HfO₂ [Pca2₁], H at an interstitial site complexed with N incorporated on the O sublattice, charge 0, at a 3-fold site of O, C1 symmetry, local vibrational mode: the 2nd highest of 3, a bend or wag of H across its bond to N by PBEsol at r2SCAN's lattice → harmonic wavenumber 897 cm-1
H–Si(100)(2×1) with one Si–H bond per dimer atom, gain peak (mostly the umbrella of CH3 bonded to C) in the infrared difference spectrum (after less before, reacting groups only, field normal to the surface, 20 cm-1 line width) of the step Si-H* + Hf(NEtMe)4 → Si-NEtMe* + HfH(NEtMe)3, computational cell 1.2 nm² in area by r2SCAN+rVV10 (remark: the product may have lower forms) → harmonic wavenumber 1389 cm-1
bare α-quartz SiO2(0001), closed by siloxane bridges, gain peak (mostly the umbrella of CH3 bonded to C) in the infrared difference spectrum (after less before, reacting groups only, field normal to the surface, 20 cm-1 line width) of the step Hf(NEtMe)4 → Hf(NEtMe)3* + NEtMe*, computational cell 1.4 nm² in area by r2SCAN+rVV10 (remark: such values missed their lab check in r2SCAN+rVV10; the product may have lower forms) → harmonic wavenumber 1380 cm-1
beta-Si₃N₄ [P6₃/m], N on the Si site, charge +2, Cs symmetry, local vibrational mode: the highest of 4 by HSE06 at r2SCAN's lattice → harmonic wavenumber 1260 cm-1